DFT-PBEsol gives Sc2Pb3O5F2 [I4/mmm, No. 139] (remark: doubtful) an electron band mass of 0.43 mₑ.
Measurements on SiO2 (amorphous) find an electron mass of 0.5 m_e (film, tunnelling effective mass, thermally grown thin oxide, Fowler-Nordheim tunnelling). AM05 predicts that high quartz (silicon dioxide) (uniaxially strained by +0.5% along [1-100]) has an electron band mass of 0.53 mₑ.
revTPSS gives Ba2TiPbO6 (barium titanium lead oxide) [Fm-3m, No. 225] an electron band mass of 0.36 mₑ.
TPSS predicts that ZrSiC2 [P6_3mc, No. 186] (biaxially strained by +2.4% in the (0001) plane) has an electron band mass of 0.51 mₑ.
DFT (LDA) predicts that Cs6OBr4 [R-3c, No. 167] has an electron band mass of 0.32 mₑ.
DFT-PBEsol gives NaGeNO [Pca21] (+3% shear strain between [001] and [010]) an electron band mass of 0.33 mₑ.
DFT-PBE gives cadmium metavanadate (CdV2O6) [C2/m, No. 12] an electron band mass of 3.73 mₑ.
DFT (LDA) gives SnCsClI2 [Pmmm, No. 47] an electron band mass of 0.75 mₑ.
DFT-PBE predicts that BaSrZr2O6 (barium strontium zirconium oxide) [P4/mmm, No. 123] (strained +6.75% in shear between [100] and [001]) has an electron band mass of 0.47 mₑ.
DFT-r2SCAN predicts that GeSn3O8 [P312, No. 149] has an electron band mass of 0.47 mₑ.
DFT-r2SCAN predicts that y-YDS has an electron band mass of 0.47 mₑ.
PBEsol+U gives Pb2SnTiO6 (lead tin titanium oxide) [Fm-3m, No. 225] (biaxially strained by -1.5% in the (001) plane) an electron band mass of 0.27 mₑ.
Measurements on Sb2Se3 (Pnma) find an electron mass of 2.2 m_e. revTPSS gives Sb2Se3 [Pnma] (remark: doubtful: the k-points may have missed a band edge, or a crossing of bands) an electron band mass of 0.52 mₑ.
PBEsol+D3 gives wurtzite-derived magnesium germanium nitride (biaxially strained by -0.75% in the (001) plane) an electron band mass of 0.24 mₑ.
DFT-PBE predicts that ScInO3 (scandium indium oxide) [Cm, No. 8] has an electron band mass of 0.38 mₑ.
DFT-PBE gives B7N2P3As2 [Imm2, No. 44] (remark: doubtful: the gap is so narrow that the bands may be inverted) an electron band mass of 0.32 mₑ.
optB86b-vdW gives TaSbO5 [I4mm] an electron band mass of 0.94 mₑ.
DFT (LDA) predicts that NaSb2NbO6 [P4mm, No. 99] (remark: doubtful: the gap is so narrow that the bands may be inverted) has an electron band mass of 0.52 mₑ.
DFT-PBEsol gives NaBa4Sb3O [I4/mcm] an electron band mass of 0.46 mₑ.
DFT-PBE gives In4GaAlP6 [Cm] (-3% uniaxial strain along [100]) (remark: doubtful: the cell isn't fully relaxed) an electron band mass of 0.08 mₑ.
DFT-r2SCAN predicts that Si5GeN8 [Pm, No. 6] (biaxially strained by -3% in the (001) plane) has an electron band mass of 0.92 mₑ.
DFT-PBEsol gives rhombohedral lanthanum aluminum oxide (+3% biaxial strain parallel to (11-20), zero out-of-plane strain) an electron band mass of 0.68 mₑ.
DFT-PBE predicts that InAl2PAs2 [I-4m2] (at 1 GPa) has an electron band mass of 0.12 mₑ.
DFT-r2SCAN predicts that ZnAu2SiSe4 [I-4, No. 82] (remark: doubtful: the gap is so narrow that the bands may be inverted) has an electron band mass of 0.05 mₑ.